First-principles data

Formula	Space group	System	Method	Remark	Result
(0001) WRu3 surface	P63/mmc, No. 194	8.6 Å film	DFT (PBEsol)	-	electron work function 4.8 eV
Zr2CN	P4/mmm	(110) surface, 9.2 Å film	r2SCAN meta-GGA	-	electron work function 2.9 eV
(11-20) HgSiN2 surface	P3m1, No. 156	7.8 Å film	DFT (PBE)	doubtful: the cells may differ in a second way, such as a distortion that only some of them made, so their differences needn't come from the stated change	computed direct band gap 0.652 eV
LiCo2O4	Imma, No. 74	Cu_Li defect, 1 in 4	DFT (PBEsol)	-	density of states N(E) averaged over approximately E_F ± 0.4 eV 0.645 states/eV per atom; M_tot per cell 0.014 μ_B; maximum atom-resolved spin moment 2.232 μ_B
(11-20) AuInTe2 surface	P3m1, No. 156	6.9 Å film	DFT-LDA	-	electron affinity 4.4 eV
(1 1 0) c-BN surface	-	9.0 Å film	WC	-	VBM depth below vacuum 6.8 eV
TiTaC2	P4/mmm, No. 123	V_Ta× defect, 32-atom cell, from the pure elements	PET-OMat-S (machine-learned potential)	-	defect formation energy 5.8 eV
(11-20) Cd5S3Se2 surface	R3m, No. 160	8.5 Å film	DFT (PBE)	-	VBM depth below vacuum 5.9 eV